Calculated properties

We ran HSE on substitutional P on the Al site (PAl) in α-alumina [R-3c] (charge -1, spin 1/2, about C3 symmetry, nucleus: Al with 6 O at 1.85 to 1.99 Å, 4.62 Å from the atom with the most spin, mean of 3 alike) and found that its quadrupole coupling eQVzz/h of ²⁷Al is 2.48 MHz, its field-gradient asymmetry η is 0.28 and its net spin on the atom (in its Voronoi cell) is 0.001 electrons.
We ran r²SCAN on HSE06 geometries on a C–vacancy defect pair (CN–VN) in aluminum nitride (charge +1, spin 1/2, about Cs symmetry, nucleus: Al with 3 N at 1.83 to 1.85 Å, with the most spin, mean of 2 alike) and found that its quadrupole coupling eQVzz/h of ²⁷Al is 21.8 MHz and its net spin on the atom (in its Voronoi cell) is 0.195 electrons.
When interstitial Al in diamond cubic Si [Fd-3m] (charge +2, spin 1/2, about Td symmetry, nucleus: Al with 10 Si at 2.48 to 2.77 Å, part of the defect and with the most spin) is calculated with DD-PBE0 on HSE06 geometries, the quadrupole coupling eQVzz/h of ²⁷Al is 0.00 MHz and the net spin on the atom (in its Voronoi cell) is 0.207 electrons.
We ran HSE on an Al–N defect pair (AlHf–NO) in baddeleyite-type hafnium oxide (charge -1, spin 1/2, on the O site with 3 Hf at a mean 2.08 Å, about C1 symmetry, nucleus: Al with 5 O at 1.85 to 2.12 Å and 1 N at 1.99 Å, part of the defect, 1.99 Å from the atom with the most spin) (remark: this charge is never the stable one) and found that its quadrupole coupling eQVzz/h of ²⁷Al is 4.62 MHz, its field-gradient asymmetry η is 0.64, its net spin on the atom (in its Voronoi cell) is -0.004 electrons, its net s spin on the atom (in its PAW sphere) is -0.004 electrons and its net p spin on the atom (in its PAW sphere) is -0.004 electrons.
We ran DD-PBE0 on HSE06 geometries on Al on Zr's site in monoclinic ZrO2 [P21/c] (charge 0, spin 1/2, about C1 symmetry, nucleus: Al with 6 O at 1.86 to 2.11 Å, part of the defect, 2.11 Å from the atom with the most spin) (remark: a lower, rearranged state exists) and found that its quadrupole coupling eQVzz/h of ²⁷Al is 6.31 MHz and its net spin on the atom (in its Voronoi cell) is -0.007 electrons.
When Al on Ga's site next to interstitial O in beta-Ga2O3 [C2/m] (charge -1, spin 1/2, on the Ga site with 6 O at a mean 2.00 Å, about C1 symmetry, nucleus: Al with 6 O at 1.81 to 2.02 Å, part of the defect, 3.47 Å from the atom with the most spin) is calculated with DD-PBE0 on HSE06 geometries (remark: this charge is never the stable one), the quadrupole coupling eQVzz/h of ²⁷Al is -6.31 MHz and the net spin on the atom (in its Voronoi cell) is 0.001 electrons.
We ran HSE on substitutional Al on the Si site (AlSi) in beta-silicon nitride (charge 0, spin 1/2, about Cs symmetry, nucleus: Al with 4 N at 1.81 to 1.91 Å, part of the defect, 1.91 Å from the atom with the most spin) and found that its quadrupole coupling eQVzz/h of ²⁷Al is 7.91 MHz, its field-gradient asymmetry η is 0.43, its net spin on the atom (in its Voronoi cell) is -0.002 electrons, its net s spin on the atom (in its PAW sphere) is -0.002 electrons, its net p spin on the atom (in its PAW sphere) is -0.004 electrons and its net d spin on the atom (in its PAW sphere) is 0.002 electrons.
We ran DD-PBE0 on HSE06 geometries on Al on Si's site next to B on Si's site in alpha-quartz SiO2 [P3221] (charge -1, spin 1/2, about C1 symmetry, nucleus: Al with 4 O at 1.70 to 1.84 Å, part of the defect, 1.84 Å from the atom with the most spin) (remark: HSE06, which gave the structure, may spread the hole too far) and found that its quadrupole coupling eQVzz/h of ²⁷Al is 9.70 MHz and its net spin on the atom (in its Voronoi cell) is -0.003 electrons.